Computed values

We ran HSE on an O vacancy (VO) in theta-Al2O3 [C2/m] (charge -1, spin 1/2, on the O site with 3 Al at a mean 1.79 Å, about Cs symmetry) and found that its net spin on all the Al atoms is 0.69 electrons and its net spin on all the O atoms is 0.31 electrons.